Simulation summary

Task: estimate the r2SCAN result for Y3IrPd2In3 (space group P-62m).
Answer: Im ε$_{inter}$ at ħω = 3 eV 11 and Im ε$_{inter}$ at ħω = 5 eV 7.8